Ruddlesden–Popper O₇Sr₃Ti₂ (space group I4/mmm, tetragonal); r²SCAN (on a learned potential's structures, which DFT didn't relax again where its forces were small, with any size correction from that potential's own relaxations); migration energy Em of Cu_i along the easiest route 0.19 eV
Ce2MnN3 (space group Immm), (101) surface; DFT (PBEsol); WF 2.2 eV
FeN₂W (space group P6₃mc, hexagonal); r2SCAN meta-GGA; signed distance to the hull of all other phases (positive above) 36 meV per atom; density of states at the Fermi energy 0.13 per eV per atom
K3Sc3Te2Se4 (space group P-3m1), (01-11) surface; r²SCAN+rVV10; surface energy γ 0.6 J m-2